lithium chromium titanate (LiCrTiO4) in Imma, #74
functional: DFT (r2SCAN)
particle elongation (Gibbs–Wulff construction): 1.027
flatness of the Wulff construction: 1.11
proportion of the equilibrium particle surface occupied by the dominant facet type: 43 %
weighted surface energy of the Wulff shape: 1.31 J/m²
ΔEf (5 nm particle): -2.708 eV/atom

Hg3Cd8RuSe12 in P1
functional: r2SCAN+rVV10
largest local moment: 1.25 μB
net magnetization: 0.03 T

BeZnGe2Sb4 in I-42m
functional: HSEsol
net spin moment: 0.0 μ_B/atom

MgP2O6 in C2/c
functional: r2SCAN+rVV10
net spin moment: 0.0 μ_B/atom

HgSnSe in P2_1/m, #11
functional: hybrid DFT (HSE06)
computed band gap: 0.0 eV

magnesium orthotellurate (Mg3TeO6) in R-3, #148
functional: hybrid DFT (HSE06)
computed band gap: 5.2 eV

Tb16GaP15 in Im-3m
functional: DFT (r2SCAN)
remark: 4f moments left out
net spin moment: 0.0 μ_B/atom

Zr2AsTe2 in R-3m, #166
functional: DFT (LDA)
compression modulus: 54 GPa

L12 ScPt3(211) slab in Pm-3m, #221
functional: r2SCAN+rVV10
vacuum work function: 4.6 eV

Cd3Ga2Te6 in C2
functional: r2SCAN+rVV10
density: 5.70 g/cm³
formation energy with respect to competing phases: 17 meV per atom
E_coh: 2.71 eV/atom

Sc2GeO5 in C2/c, #15
functional: DFT (r2SCAN)
electronic dielectric permittivity εel (r2SCAN meta-GGA): 3.77

Sr3Hf2O7 in Ccce, #68
functional: evGW0 from r2SCAN
lowest direct quasiparticle bandgap at the evGW₀ level: 6.50 eV